DFT results

compound; space group; case; functional; result
trigonal Hf2TaSe3Te3; P3m1, No. 156; -4.5% (0001) biaxial strain; HSE06+D3(BJ); volume 22.7 Å³/atom
trigonal Ir2Ni; P-3m1, No. 164; uniaxially strained by +1% along [11-20]; PBEsol+DMFT; "largest lasting moment of a d shell in the paramagnet 0.162 μB; largest instantaneous moment of a d shell 1.052 μB; mass enhancement of the quasiparticles 1.288"
Ti2AlN; P63/mmc; -; HSE12s; volume 12.8 Å³/atom
tetragonal Ga2AlP2As; I-4m2, No. 119; -1.5% (001) biaxial strain; DFT-LDA; "energy relative to the unstrained cell 4.053 meV/atom; mean in-plane stress, positive in tension -2.082 GPa"